DFT results

HfSn2S2Se4, neutral vacant S site (Va_S) in a sheet, 27-atom cell by r2SCAN (remark: doubtful) -> conduction band minimum below the vacuum level 5.27 eV
Sc2InN3 in Pmmn, (010) surface, 9.1 Å film by PBEsol -> conduction band minimum below the vacuum level 2.96 eV
Cs2SnZn2Te4 in C2/m, (010) surface, 9.0 Å film by N12-SX -> conduction band minimum below the vacuum level 2.33 eV
ordered SnS0.5Te0.5 in Pmc21, (010) surface, 13.8 Å film by r2SCAN -> conduction band minimum below the vacuum level 4.18 eV